## HfZrCu2Ga2 (P-3m1)
r2SCAN+rVV10 results
remark: doubtful: the cells may differ in a second way, such as a distortion that only some of them made, so their differences needn't come from the stated change
E − E(P-6m2 order, 50% unlike pairs): -3.767 meV/atom